intermetallic Li3Pd [Fm-3m, #225] (geometry optimized at the r²SCAN level) was studied in r2SCAN + spin-orbit coupling + Boltzmann transport with a constant relaxation time (remark: the same calculation in r2SCAN missed its lab check on Hall coefficients for a constant mean free path), where its ordinary R_H at 295 K (low-field limit, negative if electron-like) equals 0.426 ×10⁻¹⁰ m³/C. intermetallic Ca5Cu2Cd [I4/mcm, #140] (geometry optimized at the r²SCAN level) was studied in r2SCAN + Boltzmann transport with a constant mean free path (remark: this method missed its lab check; a component's sign depends on the scattering that is assumed; the bands' parts of the mean Hall coefficient nearly cancel, so unequal scattering could change even its sign), where its ordinary R_H at 295 K (H ∥ a, low-field limit, negative if electron-like) equals -0.771 ×10⁻¹⁰ m³/C, its ordinary Hall coefficient R_0 in the low-field limit (T = 295 K, H ∥ c, negative for electrons) equals 0.527 ×10⁻¹⁰ m³/C and its ordinary R_H at 295 K (low-field limit, directional average, negative if electron-like) equals -0.338 ×10⁻¹⁰ m³/C. HfB12 (hafnium dodecaboride) [Fm-3m, #225] (geometry optimized at the r²SCAN level) was studied in PBEsol + Boltzmann transport with a constant mean free path (remark: the same calculation in r2SCAN missed its lab check), where its ordinary R_H at 295 K (low-field limit, negative if electron-like) equals -2.28 ×10⁻¹⁰ m³/C. Within PBEsol + Boltzmann transport with a constant mean free path, indium tantalum selenide (InTaSe2) [P-6m2, #187] (geometry optimized at the r²SCAN level) (remark: the same calculation in r2SCAN missed its lab check; the lattice has imaginary phonons at 295 K in one or more functionals; a component's sign depends on the scattering that is assumed) is found to have an ordinary R_H at 295 K (H ∥ a, low-field limit, negative if electron-like) of 7.63 ×10⁻¹⁰ m³/C, an ordinary Hall coefficient R_0 in the low-field limit (T = 295 K, H ∥ c, negative for electrons) of -0.495 ×10⁻¹⁰ m³/C and an ordinary R_H at 295 K (low-field limit, directional average, negative if electron-like) of 4.92 ×10⁻¹⁰ m³/C.